Crystal; Symmetry; Method; Volume [Å³/atom]
orthorhombic ordered Ba0.5Sr0.5; Cmmm; r2SCAN; 61.7